Simulation summary

| Compound | System | Method | Remark | Result |
|---|---|---|---|---|
| O vacancy near the interface of monoclinic ZrO2 with its (001) face on amorphous SiO2 | 4.6 Å into the amorphous SiO2 from interface 2, at a site bonded to 2 Si | TASK | one site in one model; a metastable level in HSE06; the same calculation in HSE06 missed its lab check | E_t − E_V (+1/0, m-ZrO2) 0.12 eV |
| amorphous In-Ga oxide (In:Ga = 1:5) | Ga atom (neighbours O at 1.84, 1.85, 1.90 and 1.91 Å; nearest metal Ga at 3.07 Å; 3.9 Å from the defect) at an O vacancy holding one H (charge 0; as H on metal; the missing O was bonded to 1 In and 2 Ga; nearest metals Ga at 1.8 Å, Ga at 2.2 Å, In at 2.2 Å, Ga at 2.9 Å and Ga at 3.3 Å) | DFT-r2SCAN | a learned potential made the glass; it may ionize in a larger cell; this form is never the stable one in HSE06 | atomic s spin population ρ_s in the PAW sphere 0.007 electrons; p component of the local spin magnetization in the PAW sphere 0.007 electrons; spin-up minus spin-down d occupation in the atom's PAW sphere 0.007 electrons |